First-principles data

Task: estimate the HSE06@PBE result for ZnHfP2 (space group No. 160) (at 4 GPa).
Answer: calculated minimum vertical band gap 2.355 eV

Task: estimate the DFT-PBEsol result for ZrTi2 (space group No. 191) (+1.5% biaxial strain in the (0001) plane, other dimensions held).
Answer: average nearest-neighbor distance ⟨dNN⟩ 2.809 Å, d_min(Ti–first shell) 2.727 Å and maximum distance from Ti to its first-shell neighbors 3.106 Å

Task: estimate the DFT-r2SCAN result for Sr2ZrTiO6 (space group No. 225) (remark: doubtful: it includes the strain energy of another functional's geometry).
Answer: relative energy E_rel (reference: I4/m structure) 10.54 meV per atom

Task: estimate the DFT-PBEsol result for ordered Sc0.5Al0.5N (space group No. 12).
Answer: calculated Eg 0.80 eV

Q: What does DFT-PBE give for CaSrTi2O6 (space group No. 123)?
A: The electron effective mass m* is 0.57 m_e.

Q: What does DFT-PBEsol give for a sheet of WMoS2Te2 (+3% biaxial strain in its plane)?
A: The E_vac − E_VBM is 5.22 eV.

Q: What does DFT-PBEsol give for PdNi6Cu2Sn3 (space group P-3m1) (-4.5% biaxial strain in the (0001) plane)?
A: The volume per atom is 12.5 A^3/atom.

Q: What does GFN1-xTB (tight binding) give for Ti7NbC4 (space group R3m) (+2.4% biaxial strain in the (10-10) plane)?
A: The E(ε) − E(0) is 14.51 meV per atom and the mean in-plane stress σ∥ (positive = tensile) is 7.338 GPa.